DFT results

Compound, Space group, Case, Functional, Remark, Result
HfFe4Pt, F-43m, -, DFT-HSE06, -, density of states within about 0.4 eV of the Fermi level 0.546 states/eV per atom; spin polarisation near the Fermi level -29.40 %; largest spin moment on one atom 3.021 μB
Cu₄Pd, C2/m, "neutral B at an interstitial site, 30-atom supercell", rev-vdW-DF2, -, density of states within about 0.4 eV of the Fermi level 0.318 states/eV per atom
GaZr₂N, R3m, "neutral N vacancy, 28-atom supercell", DFT-HSE06, -, density of states within about 0.4 eV of the Fermi level 0.420 states/eV per atom
TiS, P6₃/mmc, "Se-on-S substitution, 4.17% Se doping", HSE12, -, density of states within about 0.4 eV of the Fermi level 0.315 states/eV per atom
SnPt₃La₂Si₄, C222, "Ga-on-Si substitution (site 2 of 3), site fraction 1/12", DFT-r2SCAN, -, density of states within about 0.4 eV of the Fermi level 0.312 states/eV per atom
RhCu₂Se₄, P2/m, "neutral Se vacancy (next to 2 Cu, 1 Rh and 1 Se), 28-atom supercell", DFT-PBEsol, -, density of states within about 0.4 eV of the Fermi level 0.430 states/eV per atom
Ga₂InCa₅, I4/mcm, "Zn-on-Ga substitution, 12.5% Zn doping", DFT-PBEsol, -, density of states within about 0.4 eV of the Fermi level 0.865 states/eV per atom
ZnCu₂Au, F222, -, DFT (LDA), -, density of states within about 0.4 eV of the Fermi level 0.295 states/eV per atom
CuInSbS4, Imma, -, BEEF-vdW, -, density of states within about 0.4 eV of the Fermi level 0.334 states/eV per atom
L12 PtNi3, Pm-3m, -, SCAN+rVV10, -, density of states within about 0.4 eV of the Fermi level 1.111 states/eV per atom; spin polarisation near the Fermi level -69.56 %; largest spin moment on one atom 0.892 μB
Al₈In, I4/mmm, "neutral In-on-Al antisite (next to 11 Al and 1 In), 27-atom supercell", r2SCAN+SOC, doubtful, density of states within about 0.4 eV of the Fermi level 0.413 states/eV per atom
Al₆CuPt, P4/mmm, "neutral Al-on-Pt antisite, 32-atom supercell", DFT-r2SCAN, -, density of states within about 0.4 eV of the Fermi level 0.294 states/eV per atom
AlLa, Cmcm, "Sn-on-Al substitution (10-fold site), site fraction 1/16", DFT-HSE06, -, density of states within about 0.4 eV of the Fermi level 0.527 states/eV per atom
Ta10Ga6C, P-31m, "Si substituting for Ga, 1 in 12", DFT-r2SCAN, -, density of states within about 0.4 eV of the Fermi level 0.399 states/eV per atom
Ti3CAsN, P-3m1, "S substituting for N, 1 in 8", TASK, -, density of states within about 0.4 eV of the Fermi level 0.373 states/eV per atom
MnInCu₂Se₄, I-42m, "Ti-on-Mn substitution, site fraction 1/4", DFT-PBEsol, -, density of states within about 0.4 eV of the Fermi level 0.296 states/eV per atom; spin polarisation near the Fermi level 65.38 %; net spin moment of the cell 12.87 μB; largest spin moment on one atom 3.917 μB